Calculated properties

| formula | symmetry | method | Hill shear modulus [GPa] | Young's modulus (Voigt–Reuss–Hill average) [GPa] | elastic constant C11 [GPa] | elastic constant C12 [GPa] | elastic constant C13 [GPa] | elastic constant C33 [GPa] |
|---|---|---|---|---|---|---|---|---|
| Ge3SnSi2N8 | R-3m | PET-OMAD-S (machine-learned potential) | 174.8 | 421.8 | 497.8 | 124.1 | 99.14 | 517.1 |